Q: What does HSE06-D3(BJ) on r2SCAN+rVV10 geometries give for a stack of MoS2, MoS2 and WS2 (bottom to top) in AbA BcB AbA stacking (anion positions in capital letters, lowest plane first, strained to remove the lattice mismatch) (remark: not checked against measurements)?
A: The potential step ΔV (upper minus lower vacuum) is 22.8 mV and the out-of-plane 2D polarization (positive upward) is 0.202 pC/m.